Computed values

amorphous SiO2 functionalized with Si-CH3 at 4.1 groups per nm², etch step (*O)3Si(CH3) + HF(g) + HF(g) → (*O)3SiF + CH4(g) + HF(g) (HF replacing CH3, with a second HF as the proton's relay), reacting Si initially has nearest neighbors O at 1.62, 1.64 and 1.67 Å and C at 1.85 Å and loses its bond to the one at 1.85 Å, 1.45 nm² cell
functional: RPBE//r²SCAN+rVV10
remark: not checked against measurements; one patch of a glass that a learned potential made; one site of one small amorphous model
energy change on co-adsorbing the two unreacted molecules (negative means bound): -0.45 eV

transition state for O diffusion into Ir(111), most weakly bound O adatom at a coverage of 5.2 atoms/nm² (3 per cell), the rest remaining adsorbed, between its most stable surface site and its most stable subsurface site within 2.15 Å of the surface
functional: rev-vdW-DF2
remark: rough, as the saddle is mainly a motion of other atoms
wavenumber ν̃ of the lower of two localised O modes across the path in a static lattice: 506 cm⁻¹
higher frequency of the two O modes orthogonal to the reaction coordinate in a rigid host: 546 cm⁻¹